Simulation summary

Crystal  Space group  System  Functional  Remark  Result
LuInGa2O6  P-3m1  -  MACE-MPA-0 (machine-learned potential)  -  lowest zone-centre optic mode frequency (negative when imaginary) 78.40 cm^-1
Li$_{2}$SeO$_{4}$  Cmcm, orthorhombic  in the Li$_{2}$SO$_{4}$ lattice  PBEsol  -  lowest zone-centre optic mode frequency (negative when imaginary) 77.89 cm^-1; ⟨ε$_{∞}$⟩ 3.115; zero-frequency electronic refractive index (directional average) 1.765
NbSe$_{2}$  -  isolated sheet  PBEsol  -  lowest zone-centre optic mode frequency (negative when imaginary) 129.6 cm^-1
SiGe  P6$_{3}$mc, hexagonal  -1.5% equibiaxial strain in (11-20)  PET-OMAD-S (machine-learned potential)  -  lowest zone-centre optic mode frequency (negative when imaginary) 49.16 cm^-1
ThInTe  P4/nmm  -  PBEsol  -  lowest zone-centre optic mode frequency (negative when imaginary) 50.97 cm^-1
TlPI$_{4}$  Cmmm, orthorhombic  -  PET-OMAD-S (machine-learned potential)  -  lowest zone-centre optic mode frequency (negative when imaginary) -99.10 cm^-1
Ca$_{2}$GaPb  Amm2, orthorhombic  -  PET-OMAD-S (machine-learned potential)  -  lowest zone-centre optic mode frequency (negative when imaginary) 72.32 cm^-1
KScZr$_{2}$O$_{6}$  Amm2, orthorhombic  -  SevenNet-0 (machine-learned potential)  -  lowest zone-centre optic mode frequency (negative when imaginary) -56.72 cm^-1
ThRu$_{2}$Ge$_{2}$  I4/mmm, tetragonal  uniaxial ε_[110] = +1.6%, ε$_{⊥}$ = 0  r2SCAN  -  lowest zone-centre optic mode frequency (negative when imaginary) 84.25 cm^-1
Cd$_{3}$ZnS$_{4}$  P-43m, cubic  +0.5% equibiaxial strain in (001)  PBEsol  -  lowest zone-centre optic mode frequency (negative when imaginary) 53.55 cm^-1
WMo  Cmmm, orthorhombic  -2% equibiaxial strain in (100)  PET-OMat-S (machine-learned potential)  -  lowest zone-centre optic mode frequency (negative when imaginary) 138.0 cm^-1
ScGaN$_{2}$  P4/mmm, tetragonal  in the ScInN$_{2}$ lattice  PET-MAD-S 1.6 (machine-learned potential)  -  lowest zone-centre optic mode frequency (negative when imaginary) -182.2 cm^-1
Cs$_{2}$GeCl$_{3}$I$_{3}$  R3m, rhombohedral  -  SevenNet-l3i5+D3(BJ) (machine-learned potential)  -  lowest zone-centre optic mode frequency (negative when imaginary) 22.95 cm^-1
Ag$_{2}$CoSn  F-43m, cubic  -  MACE-MPA-0 (machine-learned potential)  -  lowest zone-centre optic mode frequency (negative when imaginary) 107.2 cm^-1
B$_{3}$AlP$_{3}$As  P3m1, trigonal  -  GFN1-xTB (tight binding)  -  lowest zone-centre optic mode frequency (negative when imaginary) 67.54 cm^-1
C$_{2}$GeSi$_{5}$  Cm, monoclinic  -  GFN1-xTB (tight binding)  -  lowest zone-centre optic mode frequency (negative when imaginary) 146.6 cm^-1
TaS$_{2}$  -  isolated sheet  PBEsol  -  lowest zone-centre optic mode frequency (negative when imaginary) 227.5 cm^-1
MgCdTe2  R3m  -2% biaxial strain in the (0001) plane  PBEsol  -  lowest zone-centre optic mode frequency (negative when imaginary) 29.47 cm^-1
Zr2TiSiO8  Cmmm  -  MACE-MPA-0 (machine-learned potential)  -  lowest zone-centre optic mode frequency (negative when imaginary) -111.2 cm^-1
Cd4PTe2Br  Pmm2  -  PBE  -  lowest zone-centre optic mode frequency (negative when imaginary) 24.48 cm^-1
FeIr2Ni  P4/mmm  -  SevenNet-l3i5 (machine-learned potential)  not the ground state  lowest zone-centre optic mode frequency (negative when imaginary) 84.50 cm^-1
Ge5C  P-62m  -  PBE  -  lowest zone-centre optic mode frequency (negative when imaginary) 60.18 cm^-1
BaSnTi$_{2}$O$_{6}$  P4/mmm, tetragonal  -  PBEsol  -  lowest zone-centre optic mode frequency (negative when imaginary) -162.2 cm^-1; ⟨ε$_{∞}$⟩ 7.808; zero-frequency electronic refractive index (directional average) 2.794
CoPdGe  P4/nmm, tetragonal  -  PET-OMat-S (machine-learned potential)  -  lowest zone-centre optic mode frequency (negative when imaginary) 94.38 cm^-1